Computed values

Y6MgSi2S14 (space group P3, #143)
functional: r2SCAN
density: 3.68 g/cm³
energy above competing phases: -4 meV/atom
cohesive energy: 5.28 eV/atom
experimental value: Y6MgSi2S14 (hexagonal, P63): density 3.745 g/cm³ (single crystal, calculated from X-ray cell)

Eu2HoTaO6 (space group P21/c, #14)
functional: r2SCAN
density: 8.96 g/cm³
energy above competing phases: -21 meV/atom

ordered GaSe0.5S0.5 (space group P-3m1, #164)
functional: r2SCAN+rVV10
density: 4.51 g/cm³
energy above competing phases: 11 meV/atom
cohesive energy: 3.67 eV/atom

PbCuF6 (space group P-1, #2)
functional: r2SCAN
density: 5.79 g/cm³
energy above competing phases: -4 meV/atom
cohesive energy: 3.49 eV/atom

Bi4V2O11 (space group P21/c)
functional: r2SCAN+U
density: 7.53 g/cm³
energy above competing phases: -4 meV/atom

CrNi4 (space group I4/m)
functional: revTPSS
density: 9.13 g/cm³
states at Fermi level: 1.15 per eV per atom

Pb4BiFeTi4O15 (space group Cmm2, #35)
functional: r2SCAN+U
density: 7.58 g/cm³
energy above competing phases: 6 meV/atom

As2Se3 (space group R-3m, #166)
functional: vdW-DF-cx
density: 5.70 g/cm³
experimental value: As2Se3 (monoclinic, P21/c): density 4.85 g/cm³ (single crystal, 293 K)

Sc3Ti5N8 (space group R-3m, #166)
functional: r2SCAN
density: 5.01 g/cm³
energy above competing phases: 8 meV/atom
cohesive energy: 6.64 eV/atom
states at Fermi level: 0.36 per eV per atom

Ca5Co3Si4O16 (space group P-1, #2)
functional: r2SCAN+U
density: 3.51 g/cm³
energy above competing phases: -6 meV/atom

Ti3Se4 (space group Cmm2)
functional: r2SCAN
density: 5.28 g/cm³
energy above competing phases: 81 meV/atom
cohesive energy: 4.74 eV/atom
states at Fermi level: 0.12 per eV per atom

CaAlO(BO3) (space group Ccc2, #37)
functional: r2SCAN
density: 2.61 g/cm³
energy above competing phases: 10 meV/atom
cohesive energy: 6.46 eV/atom

ScNbO4 (space group I41/a, #88)
functional: r2SCAN
density: 5.11 g/cm³
energy above competing phases: 30 meV/atom
cohesive energy: 6.97 eV/atom

Zr4CN3 (space group R-3m, #166)
functional: r2SCAN
density: 7.05 g/cm³
energy above competing phases: 14 meV/atom
cohesive energy: 7.32 eV/atom
states at Fermi level: 0.29 per eV per atom

Ti6SnBi (space group Pm-3, #200)
functional: PBEsol
density: 7.23 g/cm³
energy above competing phases: 12 meV/atom
states at Fermi level: 1.80 per eV per atom

LiTl2InF6 (space group Fm-3m, #225)
functional: r2SCAN
density: 7.24 g/cm³
energy above competing phases: -3 meV/atom
cohesive energy: 3.90 eV/atom

YNbGe (space group P4/nmm, #129)
functional: r2SCAN
density: 6.63 g/cm³
energy above competing phases: -35 meV/atom
states at Fermi level: 0.32 per eV per atom

ZnMnS2 (space group P3m1, #156)
functional: r2SCAN
density: 3.73 g/cm³
energy above competing phases: 17 meV/atom
cohesive energy: 3.68 eV/atom

BaCdS2 (space group Pnma, #62)
functional: r2SCAN+rVV10
density: 4.95 g/cm³
energy above competing phases: 13 meV/atom
cohesive energy: 4.05 eV/atom

Ni3Pd5 (space group P4/mmm, #123)
functional: r2SCAN
density: 10.93 g/cm³
energy above competing phases: 18 meV/atom
cohesive energy: 4.31 eV/atom
states at Fermi level: 1.01 per eV per atom

ordered HgGeAs1.5P0.5 (space group C2, #5)
functional: HSE06
density: 6.76 g/cm³
energy above competing phases: 21 meV/atom

ordered Ga0.5Al0.5Sb (space group P-4m2, #115)
functional: r2SCAN+rVV10
density: 4.90 g/cm³
energy above competing phases: 4 meV/atom
cohesive energy: 3.31 eV/atom

Lu4Hf3O12 (space group P-1, #2)
functional: r2SCAN
density: 9.94 g/cm³
energy above competing phases: -15 meV/atom
cohesive energy: 7.56 eV/atom

Ba2V3O9 (space group P21, #4)
functional: r2SCAN+U
density: 4.54 g/cm³
energy above competing phases: -1 meV/atom

Th2NiC (space group Cmcm, #63)
functional: r2SCAN
density: 11.02 g/cm³
energy above competing phases: -17 meV/atom
cohesive energy: 6.46 eV/atom
states at Fermi level: 0.68 per eV per atom

BaHgO2 (space group R-3m, #166)
functional: r2SCAN
density: 6.44 g/cm³
energy above competing phases: -173 meV/atom
cohesive energy: 3.81 eV/atom

Hg3CdS4 (space group P-43m)
functional: r2SCAN+rVV10
density: 6.87 g/cm³
energy above competing phases: 35 meV/atom
cohesive energy: 2.33 eV/atom

Hf2Ni3Si (space group P63/mmc)
functional: r2SCAN
density: 11.36 g/cm³
energy above competing phases: 50 meV/atom
cohesive energy: 5.88 eV/atom
states at Fermi level: 0.72 per eV per atom

Y2OS2 (space group C2/m, #12)
functional: r2SCAN
density: 3.80 g/cm³
energy above competing phases: 85 meV/atom
cohesive energy: 6.27 eV/atom

Bi2ZnO5 (space group Pbca, #61)
functional: r2SCAN
density: 8.39 g/cm³
energy above competing phases: 33 meV/atom
cohesive energy: 3.73 eV/atom

YPt2Zn4 (space group P42/mnm)
functional: r2SCAN
density: 10.50 g/cm³
energy above competing phases: -12 meV/atom
cohesive energy: 3.77 eV/atom
states at Fermi level: 0.33 per eV per atom

Zr6ZnSn (space group P-6m2, #187)
functional: r2SCAN
density: 7.05 g/cm³
energy above competing phases: 43 meV/atom
cohesive energy: 5.11 eV/atom
states at Fermi level: 0.56 per eV per atom